Calculated properties

Formula; Space group; System; Method; Remark; Isotropic ⁵¹V hyperfine coupling constant [MHz]; ⁵¹V anisotropic hyperfine coupling constant b (A_∥ = A_iso + 2b) [MHz]
α-Al₂O₃; #167; vanadium substitutional on Al, charge +1, spin 1/2, about C1 symmetry, nucleus: V with 6 O at 1.80 to 2.00 Å, part of the defect and with the most spin; DD-PBE0 on HSE06 geometries; "transition-metal guests' couplings missed their lab check; the orbital term is left out, and may be large"; -125; -114
zincblende Si₀.₅Ge₀.₅; -; vanadium interstitial defect, an ordered alloy, charge +2, spin 3/2, about Td symmetry, nucleus: V with 4 Si at 2.51 Å and 6 Ge at 2.81 to 2.82 Å, part of the defect and with the most spin; hybrid DFT (HSE06); "transition-metal guests' couplings missed their lab check; the orbital term is left out, and may be large"; -68.8; 0.00